Calculated properties

According to PBEsol on HSE06 geometries, C replacing O paired with Mg replacing Zr in monoclinic zirconium(IV) oxide (charge -1, spin 1/2, on the O site with 3 Zr at a mean 2.09 Å, about C1 symmetry, nucleus: Zr with 6 O at 2.10 to 2.29 Å and 1 C at 2.38 Å, 2.38 Å from the atom with the most spin) (remark: this charge is never the stable one; the isotropic part lacks core polarization) has an axial hyperfine parameter b of ⁹¹Zr (defined by A∥ = a + 2b) of -9.98 MHz.